Calculated properties

compound; case; theory; remark; quadrupole coupling C_Q of ¹⁷O [MHz]
amorphous InGaZnO4 of low density (5.24 g/cm³); "O atom (bonded to 2 In, 1 Ga and 1 Zn; 2.65 Å from the defect) at an O vacancy holding one H (charge -1; as H on metal; the missing O was bonded to 2 In and 2 Zn; nearest metals In at 1.7 Å, Zn at 1.8 Å, In at 2.1 Å, Zn at 2.3 Å and Ga at 3.4 Å)"; LAK on r2SCAN geometries; "such values missed their lab check; a learned potential made the glass; it may ionize in a larger cell; metals trap two of the electrons, and in HSE06 such forms are almost never as stable as charge +1; the sign means little, as η is near 1"; 1.88